AuAl (P21/m), stoichiometric crystal, cell with β = 92°; PBEsol + transition-state theory with r2SCAN vibrations (remark: the same calculation in r2SCAN missed its lab check on diffusion in compounds; a lower path may exist); Arrhenius activation energy at 300 °C of the net-transport (not tracer) diffusivity of Au (across (001)): 2.25 eV; log10 of the net-transport (not tracer) diffusivity of Au in cm²/s at 100 °C (across (001)): -31.0; log10 of the net-transport (not tracer) diffusivity of Au in cm²/s at 300 °C (across (001)): -20.4; log10 of the net-transport (not tracer) diffusivity of Au in cm²/s at 400 °C (across (001)): -17.5